| Formula | System | Theory | Remark | Result |
|---|---|---|---|---|
| a-SiO$_2$ (4.1 OH/nm²) | band of the Si-O stretch of OH bonded to Si (the lower in wavenumber of 2 such; one mode per cell) at the reacting site after the step O-H* + Hf(NEtMe)4 → O-Hf(NEtMe)3* + HNEtMe, 1.5 nm² per periodic cell | r2SCAN+rVV10 | one small patch, and a learned potential made the glass; the product may have lower forms | mean length of the stretching bonds 1.626 Å; Cartesian force constant between the bond's two atoms (along the bond) 25.9 eV/Å² |
| H-saturated Si(100)-2×1 (two H per dimer, one on each Si) | band of the C-C stretch of CH bonded to two C (mixed with the Si-C stretch of C bonded to two C and Si; bend of CH bonded to two C; the 4th highest in wavenumber of 4 such; one mode per cell) at the reacting site after the step Si-H* + SiPh(OMe)3 → Si-SiPh(OMe)2* + MeOH, 1.2 nm² per periodic cell | r2SCAN+rVV10 | the product may have lower forms | mean length of the stretching bonds 1.398 Å; Cartesian force constant between the bond's two atoms (along the bond) 30.7 eV/Å²; share of the named motion in the band 37 % |
| adsorbate-free amorphous InGaZnO$_4$ | band of the symmetric Zn-O stretch of O bonded to Al and three Zn (mixed with the motion of the slab's own bonds; one mode per cell) at the reacting site before the step AlMe2* → AlMe* + Me* (earlier: AlMe3 monomer dissociates at its bond to Me), 1.2 nm² per periodic cell | PBEsol | one small patch, and a learned potential made the glass | mean length of the stretching bonds 1.985 Å |
| iridium(111) carrying a quarter monolayer of oxygen in fcc hollows, (2×2) | band of the C-C stretch of CH bonded to two C and Pt (mixed with the bend of CH bonded to two C and Pt; the higher in wavenumber of 2 such; one mode per cell) at the reacting site after the step Pt(MeCp)Me3 → C9H15Pt* + H* (Pt(MeCp)Me3 dissociates at a C-H bond of the ring's methyl), 1.0 nm² per periodic cell | PBEsol | the product may have lower forms | mean length of the stretching bonds 1.408 Å |
| clean Ru(0001) | band of the symmetric W-C stretch of C bonded to O and W (one mode per cell) at the reacting site after the step W(CO)6 → W(CO)5* + CO*, 1.0 nm² per periodic cell | PBEsol | the product may have lower forms | mean length of the stretching bonds 2.019 Å |
| hydroxylated ($\bar{1}$11) face of monoclinic-phase HfO$_2$ with singly coordinated OH at 2.3 nm⁻² and bridging OH at 2.3 nm⁻² | band of the symmetric Ga-C stretch of CH2 bonded to C and Ga (2 modes per cell) at the reacting site after the step O-H* + GaEt3 → O-GaEt2* + C2H6, 1.3 nm² per periodic cell | r2SCAN+rVV10 | the product may have lower forms | mean length of the stretching bonds 1.985 Å; Cartesian force constant between the bond's two atoms (along the bond) 10.8 eV/Å² |
| (0001) face of beta-Si$_3$N$_4$ carrying 6.0 NH$_2$ sites and 6.0 NH sites per nm² | band of the antisymmetric N-H stretch of weakly hydrogen-bonded NH2 bonded to Si (3 modes per cell) at the reacting site before the step N-H* + Si(nPr)(OMe)3 → N-Si(nPr)(OMe)2* + MeOH, 1.5 nm² per periodic cell | rev-vdW-DF2 | - | mean length of the stretching bonds 1.021 Å |
| clean Mo(110) | band of the Mo-C stretch of CH3 bonded to Mo and Si (mixed with the skeletal bend at Si bonded to three C and three Mo; one mode per cell) at the reacting site after the step SiHMe3 → SiMe3* + H*, 1.1 nm² per periodic cell | r2SCAN+rVV10 | the product may have lower forms | mean length of the stretching bonds 2.627 Å; Cartesian force constant between the bond's two atoms (along the bond) 1.4 eV/Å²; share of the named motion in the band 38 % |
| W(110) with 0.5 ML O in threefold hollows, (2×1) | band of the W-O stretch of O bonded to Hf and three W (the 2nd highest in wavenumber of 3 such; one mode per cell) at the reacting site after the step HfCl4 → HfCl3* + Cl*, 1.1 nm² per periodic cell | r2SCAN+rVV10 | the product may have lower forms | mean length of the stretching bonds 2.086 Å; Cartesian force constant between the bond's two atoms (along the bond) 10.5 eV/Å² |
| hydroxylated α-Al$_2$O$_3$(0001) slab bearing 15.3 bridging OH per square nanometer of surface | band of the antisymmetric Mo-F stretch of F bonded to Mo (mixed with the Mo-O stretch of OH bonded to Mo; the higher in wavenumber of 2 such; one mode per cell) at the reacting site after the step O-MoF5* + H2O → O-MoF4(OH)* + HF (earlier: MoF6 binds at O-H and loses F as HF), 1.4 nm² per periodic cell | r2SCAN+rVV10 | the product may have lower forms | mean length of the stretching bonds 1.878 Å; Cartesian force constant between the bond's two atoms (along the bond) 19.7 eV/Å² |
| bare (10$\bar{1}$0) surface of GaN | band of the antisymmetric N-C stretch of CH3 bonded to N (mixed with the rock of CH3 bonded to N; the lower in wavenumber of 2 such; 3 modes per cell) at the reacting site after the step Hf(NMe2)4 → Hf(NMe2)3* + NMe2*, 1.0 nm² per periodic cell | r2SCAN+rVV10 | the product may have lower forms | mean length of the stretching bonds 1.471 Å; Cartesian force constant between the bond's two atoms (along the bond) 18.0 eV/Å²; share of the named motion in the band 50 % |
| clean Rh(111) | band of the C-H stretch of CH3 bonded to two Rh (the lower in wavenumber of 2 such; one mode per cell) at the reacting site after the step OMe* → O* + CH3* (earlier: OMe is adsorbed alone), 1.0 nm² per periodic cell | PBEsol | the product may have lower forms | mean length of the stretching bonds 1.173 Å |
| AlN(10$\bar{1}$0) passivated with one OH group on every outermost Al and one H atom on every outermost N | band of the Al-O stretch of O bonded to Al and Hf (mixed with the Hf-O stretch of O bonded to Al and Hf; one mode per cell) at the reacting site after the step O-H* + Hf(NMe2)4 → O-Hf(NMe2)3* + HNMe2, 0.9 nm² per periodic cell | rev-vdW-DF2 | the product may have lower forms | mean length of the stretching bonds 1.726 Å |
| bare Al(111) | band of the symmetric N-C stretch of CH3 bonded to N (mixed with the rock of CH3 bonded to N; one mode per cell) at the reacting site after the step SiMe3(NMe2) → SiMe3* + NMe2*, 1.1 nm² cell | PBEsol | the product may have lower forms | mean length of the stretching bonds 1.443 Å |